Calculated properties

Calculations on ScRu4Sn3 (I4/mmm) with DFT (r2SCAN) yield a reflectance (λ = 450 nm) of 43 %, a reflectance (λ = 550 nm) of 48 %, a reflectance (λ = 633 nm) of 48 % and a reflectance (λ = 650 nm) of 48 %.